KGaS2 (C2) was studied in PBEsol, where its electron band mass equals 0.35 m_0.

ordered AgAl₀.₅Ga₀.₅O₂ (P-3m1, trigonal) (1/1 superlattice) was studied in PBEsol+D3, where its electron band mass equals 0.39 m_0.

NaYbSe2 (P63/mmc) was studied in PBEsol, where its electron band mass equals 0.48 m_0.

B₂AsP (P-4m2, tetragonal) (2/2 superlattice) was studied in PBEsol, where its electron band mass equals 0.33 m_0.